Computed values

Calculations on RuB (P6_3/mmc) with LDA (remark: doubtful: it includes the strain energy of another functional's geometry) yield an energy relative to the P-6m2 phase of 83.10 meV atom⁻¹. Calculations on HfS (P6_3mc) with r²SCAN yield an energy relative to the P-6m2 phase of 541.6 meV atom⁻¹. Calculations on CaY3 (P4/mmm) with PET-OMat-S (machine-learned potential) yield an energy relative to the P-6m2 phase of 25.54 meV atom⁻¹. Calculations on ZrSe (Cmcm) with RPA@r²SCAN (remark: doubtful: it includes the strain energy of another functional's geometry) yield an energy relative to the P-6m2 phase of 88.41 meV atom⁻¹. With r²SCAN, we obtain for ZrTe (P6_3mc) an energy relative to the P-6m2 phase of 581.1 meV atom⁻¹.